DFT results

We ran r2SCAN+D3(BJ) on the (11-20) surface plane of Ga2Al2NP3 in R3m, #160 (7.3 Å film) and found that its electron affinity is 3.82 eV. We ran LAK on the (100) surface plane of SrHF (strontium hydride fluoride) in P4/nmm, #129 (14.3 Å film) and found that its electron affinity is 0.74 eV. When the (100) surface plane of BaCuBSe3 in C2/m, #12 (15.4 Å film) is calculated with HSE06 hybrid DFT (remark: doubtful: the cells may differ in a second way, such as a distortion that only some of them made, so their differences needn't come from the stated change), the electron affinity is 3.10 eV. When the (100) surface plane of SrInN in P4/nmm, #129 (5.8 Å film) is calculated with r2SCAN+D3(BJ)-ATM, the electron affinity is 3.45 eV. We ran HSE06 hybrid DFT on the (010) surface plane of SrAu2SnSe4 in I222, #23 (11.8 Å film) and found that its electron affinity is 3.98 eV. We ran DFT (PBEsol) on the (11-20) surface plane of KCaSbI6 in P312, #149 (7.8 Å film) and found that its electron affinity is 3.87 eV. When the (100) surface plane of BeCd2SeTe2 in Imm2, #44 (8.4 Å film) is calculated with DFT (PBEsol), the electron affinity is 3.75 eV. When the (100) surface plane of TlSe-type In0.5Ga0.5Te (4.1 Å film) is calculated with DFT-LDA, the electron affinity is 4.65 eV.